Simulation summary

Task: estimate the rVV10 result for C4H7N3S2 (space group P21/c).
Answer: bulk modulus 12 GPa

Q: What does PET-OMat-S (machine-learned potential) give for Ca2CoNi3 (space group C2/m)?
A: The bulk modulus is 90 GPa.

Q: What does SevenNet-0 (machine-learned potential) give for La2NiP (space group Pnma, No. 62)?
A: The bulk modulus is 56 GPa.

Q: What does PET-OMat-S (machine-learned potential) give for Pt6Zn3Al2Ga (space group Cmmm, No. 65)?
A: The bulk modulus is 171 GPa.